An O atom (bonded to 1 In, 1 Ga and 1 Zn; 3.99 Å from the defect) at an O vacancy holding one H (charge -1; as H on metal; the missing O was bonded to 2 Ga and 1 Zn; nearest metals In at 2.0 Å, In at 2.1 Å, In at 2.4 Å, Ga at 2.8 Å and Ga at 3.5 Å) in a-InGaZnO4 was studied in r2SCAN meta-GGA (remark: such values missed their lab check; a learned potential made the glass; it may ionize in a larger cell; metals trap two of the electrons, and in HSE06 such forms are almost never as stable as charge +1), where its quadrupole coupling C_Q of ¹⁷O equals 4.80 MHz and its field-gradient asymmetry η equals 0.43.
A C atom (in a molecule with no bond to the surface; bonded to H and 2 N; C-N 1.32 to 1.36 Å) of intact adsorbed 1,2,4-triazole on a-SiO2 (4.1 Si-CH3/nm²) (coverage 0.69 per nm²) was studied in HSE06 ΔSCF on r2SCAN+rVV10 geometries (remark: its lab check passed, but had no case like this; one small patch, and a learned potential made the glass), where its core-level C 1s binding energy (from the vacuum level of the adsorbate-free surface, calibrated to one measured line) equals 290.54 eV.